Crystal	Symmetry	Case	Method	Remark	Result
Sr₂C₇P	P1̄, no. 2	wavelength: 633, thickness: 10	r2SCAN meta-GGA	-	b* (yellowness/blueness) -11; chroma C* 11; fraction of incident solar radiation absorbed by a flat surface 65 %; visible light transmission (VLT) at 10 nm film thickness 76 %; spectral width of the hyperbolic region 1.16 eV; difference in reflectivity between polarization directions at a wavelength of 633 nm 7 points
TiTa₆W	R3m, no. 160	-	PBEsol with the coupling to phonons	-	electronic specific heat coefficient γ 46.35 mJ/(mol K²)
BaAl₄	I4/mmm, no. 139	-	r2SCAN meta-GGA	-	spectral width of the hyperbolic region 0.12 eV; chroma C* 3; color coordinate L* 83; CIELAB red–green component 0.00; b* (yellowness/blueness) -3; lowest plasma energy ħω_p over all polarisations 2.27 eV
YNiSi	P6̄m2, no. 187	wavelength: 633, thickness: 10	PBEsol, for the best-conducting or the mean polarisation	above a zero of ε1 at 2.84 eV that is too damped to count	lowest plasmon excitation energy (polarization-averaged or polarized along the best-conducting direction) 7.54 eV
DyMg5CuAg3	P4mm	-	PBEsol, at 300 K with vibrations	-	V(300 K) from PBEsol including phonons 19.52 Å³ per atom
Sn₄Se₃I₂	P3̄m1, no. 164	-	r2SCAN+rVV10	-	E_form -0.46 eV per atom
CaAl₂P₂	R3̄m, no. 166	-	r2SCAN+rVV10	-	V/N 21.2 Å³ per atom
Na2BaO2	P-3m1	-	r2SCAN+rVV10	-	density 4.31 g/cm3; decomposition energy (negative if stable) 6 meV/atom; E_coh 3.99 eV per atom
TiZn₇	Fm3̄m, no. 225	-	r2SCAN meta-GGA	-	calculated band gap Eg 0.00 eV
La₂Ni₂Sn	Immm, no. 71	-	DFT (PBEsol)	-	phonon contribution to the resistivity at T = 300 K along the best-conducting axis 47.16 micro-ohm cm; maximum-to-minimum directional resistivity ratio 1.34; phonon-limited electrical resistivity at 77 K from the Ziman formula 11.43 micro-ohm cm; phonon-limited temperature coefficient of resistivity α (300 K) 0.34 % per K; Drude relaxation time at 300 K 10.8 fs; Drude plasma frequency ωp from PBEsol 2.90 eV
yttrium oxysulfide	P6₃/mmc, no. 194	-	r2SCAN meta-GGA	-	E_form -3.51 eV per atom
IrO2Cl	Cmcm	-	r2SCAN meta-GGA	-	E_form -0.59 eV per atom